Computed values

According to r²SCAN, an H atom (of a hydroxyl; nearest O at 0.969 and 2.34 Å; its O has Ga at 1.87 Å (which has 4 O), Ga at 1.99 Å (5 O)) at interstitial H (charge +1; as a hydroxyl; nearest metals Ga at 2.4 Å, Ga at 2.5 Å, Ga at 2.6 Å, Ga at 3.0 Å and Ga at 3.4 Å) in amorphous In-Ga oxide (In:Ga = 1:5) (remark: such values missed their lab check, which had only other elements; a learned potential made the glass) has a ²H quadrupole coupling C_Q (eQV_zz/h) of 0.285 MHz and a quadrupole asymmetry parameter η of 0.05. At the LAK on r2SCAN geometries level, an H atom (neighbours Ga at 1.65 Å (which has 3 O), Zn at 1.78 Å (3 O); nearest O at 2.78 and 2.88 Å) at an O vacancy holding one H (charge +1; as H on metal; the missing O was bonded to 2 Ga and 1 Zn; nearest metals Zn at 1.9 Å, Ga at 2.0 Å, Ga at 3.1 Å, Zn at 3.3 Å and Zn at 3.5 Å) in amorphous Ga-Zn-O with Ga:Zn = 1:1 (remark: such values missed their lab check, which had only other elements; a learned potential made the glass) shows a ²H quadrupole coupling C_Q (eQV_zz/h) of 0.074 MHz and a quadrupole asymmetry parameter η of 0.23.